{"formula": "CaEuH2Cl2", "sg": "P4mm", "xc": "r2SCAN + SOC", "magnetization due to electron spin [T]": 0.77}
{"formula": "Ti₂CrIr₂AuAl₂", "sg": "P4̄m2", "xc": "r2SCAN meta-GGA", "mean Bader atomic volume of titanium [Å^3]": 9.2, "mean Bader atomic volume of chromium [Å^3]": 13.6, "mean Bader atomic volume of iridium [Å^3]": 25.5, "mean Bader atomic volume of gold [Å^3]": 20.8, "mean Bader atomic volume of aluminum [Å^3]": 6.2}
{"formula": "Ca2Au4InGa3", "sg": "P-4m2", "xc": "r2SCAN meta-GGA", "unscreened Drude plasma energy [eV]": 5.68, "lowest principal unscreened plasma frequency [eV]": 4.61, "lowest bulk plasmon energy [eV]": 10.99, "LSPR quality factor −ε′/ε″ (λ = 633 nm)": 0.53, "solar absorptivity of the opaque material [%]": 29, "T_lum (film thickness 10 nm) [%]": 27}
{"formula": "LuTaO4", "sg": "P21/c", "xc": "r2SCAN shifted to the HSE06 gap", "photon energy at which the direct absorption coefficient reaches 1 μm⁻¹ [eV]": 5.56, "calculated absorption threshold measured from the band-gap energy [eV]": 0.19, "photon energy at which the direct absorption coefficient reaches 10 μm⁻¹ [eV]": 5.74, "α_dir(589 nm) [per μm]": 0.00, "ideal solar cell efficiency η (thickness L = 0.5 μm, direct absorption) [%]": 0.0}
{"formula": "SrCa₂F₆", "sg": "I4/mmm", "xc": "r2SCAN meta-GGA", "number of 2p electrons per fluorine atom in filled states": 5.8, "centroid of the occupied F 2p PDOS (E_VBM = 0) [eV]": -1.03}
{"formula": "Ba₃SrTa₂O₉", "sg": "P6₃/mmc", "xc": "r2SCAN meta-GGA", "conduction-band effective mass parallel to the ab plane [mₑ]": 1.6, "electron effective mass along c [mₑ]": 1.7}
{"formula": "Sc₆AgIn₃", "sg": "P2₁/m", "xc": "r2SCAN meta-GGA", "magnetic moment per atom [μ_B/atom]": 0.00}
{"formula": "Ca₂Mo₃O₈", "sg": "P1̄", "xc": "r2SCAN+U", "second-order elastic constant C11 [GPa]": 200, "second-order elastic constant C12 [GPa]": 88.4, "second-order elastic constant C13 [GPa]": 84.2, "second-order elastic constant C22 [GPa]": 247, "second-order elastic constant C23 [GPa]": 81.8, "second-order elastic constant C33 [GPa]": 181}